First-principles data

Q: What does r²SCAN give for Sc occupying Al sites at the coincidence-lattice interface of Al3Sc(111) against N-terminated TiN(111) (one antisite atom per 0.87 nm², matched at 1:4 surface cells, rotated by 0°, TiN strained by -3.4% and -3.4%) (remark: not checked against measurements; an idealized interface, with no sites tried inside the TiN; the conductor would break within itself first)?
A: The free-surface segregation energy from a substitutional site in bulk Al3Sc (negative if bound) (antisite atom on the Al3Sc fracture surface) is -0.68 eV.